| crystal | symmetry | case | functional | remark | result |
|---|---|---|---|---|---|
| silanol-terminated α-quartz SiO₂(0001) slab (geminal SiOH: 9.7 nm⁻²) | - | F atom (bonded to Si of the surface) of reacted F2 (split into FHO (with OH from the slab, with no bond to the surface) and F (on Si)), areal coverage of 0.70 per square nanometer | r²SCAN+rVV10 | other products may be lower | bond length between adsorbate F and surface Si 1.58 Å; height relative to the topmost heavy atom of the surface before adsorption -0.4 Å |
| 4H-SiC | P6₃mc | (Ge(Si) + F(C)) complex, 4H polytype, charge state +3, point group Cs | r²SCAN | - | smallest bond length r(F–Si) at the defect centre 1.866 Å; total spin magnetic moment 0 μB |
| diamond cubic Si | Fd-3m | (Fᵢ + Se(Si)) complex, charge state +1, C1 symmetry | r²SCAN | - | F-Si bond distance at the defect in the 64-site cell with one k-point 1.619 Å; total spin magnetic moment 0 μB |